{"formula": "monoclinic GaIn5P3As3", "sg": "Cm, no. 8", "xc": "r2SCAN meta-GGA", "calculated direct band gap [eV]": 0.603}
{"formula": "monoclinic sodium manganese bismuth oxide Na3Mn2BiO6", "sg": "C2, no. 5", "case": "biaxial ε_∥ = +0.75%, (001) plane", "xc": "mBJ", "largest on-site spin moment [μ_B]": 3.571}